First-principles data

Task: estimate the BEEF-vdW result for SrGaP (space group P3m1).
Answer: electron band mass 0.42 m0

Q: What does DFT (r2SCAN) give for monoclinic Li2In2TeSe3 (space group C2, monoclinic)?
A: The electron band mass is 0.24 m0.